DFT results

Within r2SCAN meta-GGA, CrSiTe3 (R-3) is found to have a volume of 29.4 Å³/atom.
Cu3TiO4 (C2/m) was studied in r2SCAN meta-GGA, where its net moment equals 0.00 μB/atom.
VMo2C2 (Cmc2_1, #36) was studied in PBEsol, at 300 K with vibrations, where its volume at 300 K with vibrations by PBEsol equals 11.02 Å³ per atom.
Within PBEsol+DMFT at 600 K, paramagnetic, manganite (manganese oxyhydroxide) is found to have a largest instantaneous local moment along one axis by DMFT of 3.99 μB, a paramagnet's largest lasting local moment along one axis by DMFT of 3.9 μB and a gap of the paramagnet by DMFT of 1.9 eV.
Within r2SCAN meta-GGA, KRuWO6 (Pmmm, #47) is found to have a calculated least direct gap of 0.99 eV.
Within DFT (PBE), Mn2OS (Pmc21) is found to have an energy of formation of -0.99 eV/atom.
chromium carbodiimide (C2/m, #12) was studied in DFT (PBE), where its calculated least direct gap equals 1.01 eV.
CsRb3(CN2)2 (P-3m1) was studied in r2SCAN meta-GGA, where its energy of formation equals -0.51 eV/atom.